Simulation summary

Compound	Symmetry	Case	Method	Remark	Formation energy [eV/atom]
In$_2$GaN$_3$	P$\bar{4}$m2, #115	-	vdW-DF3-opt2	-	-0.18
PbSi$_6$C$_3$Ge$_4$	R3m, #160	-	PBEsol	-	0.42
HfTaPt$_2$S$_8$	P2/m, #10	-	rev-vdW-DF2	-	-0.86
B19 WIr	-	-	BLYP	-	-0.31
Rb$_2$KCs$_3$S$_6$	Imm2, no. 44	-	PBEsol	-	-0.96
ordered Sr$_{0.5}$Ca$_{0.5}$As$_2$	C2/m, #12	-	HSE06	-	-0.67
CsSiS$_3$	P$\bar{1}$, #2	-	PET-OMat-S (machine-learned potential)	-	-0.88
Mn$_6$CN$_2$	P$\bar{3}$1m, #162	-	PBEsol	-	-0.34
Cs$_3$SO$_4$H	P$\bar{4}$3m, #215	-	PBEsol	-	-1.56
Sr2HfSe4	I4/mmm	-	PBEsol	-	-1.61
Ti$_2$Co$_2$SiGe	Pm, #6	Pm chemical order, 42% hetero-pairs	PBEsol	-	-0.79
ZrPdGa	P6$_3$/mmc, #194	-	revTPSS	doubtful: it includes the strain energy of another functional's geometry	-0.80
Pb$_2$NaCuS$_2$F$_2$	P$\bar{4}$m2, #115	-	PBEsol	-	-1.15
Hf$_3$Co$_4$Ge$_4$	Immm, #71	-	PBEsol	-	-0.66
In$_3$AlAs$_2$Sb$_2$	P$\bar{4}$m2, #115	-	r2SCAN+rVV10	doubtful: it includes the strain energy of another functional's geometry	-0.29
Ti$_4$CoO$_8$	C2/m, #12	-	r2SCAN	-	-2.87
Ti$_2$Rh$_2$CoCuAl$_2$	P$\bar{4}$m2, #115	-	r2SCAN	-	-0.77
Cs$_2$CdSe$_2$	Ibam, #72	-	SevenNet-0+D3(BJ) (machine-learned potential)	-	-1.03
In$_4$GaB$_2$As$_7$	Imm2, #44	-	r2SCAN	-	-0.12
V3Se4Te2	P3m1	-	rev-vdW-DF2	-	-0.54
MnRh$_2$Al	P4/mmm, #123	-	HSE06	-	-0.99
Ca2LaCuSe4	Cmmm	-	r2SCAN+D3(BJ)	doubtful: it includes the strain energy of another functional's geometry	-1.79
TaNb$_2$W$_5$	Cmmm, #65	-	r2SCAN	-	-0.08
NbTa	Cmmm	-	RPA@r2SCAN	-	0.00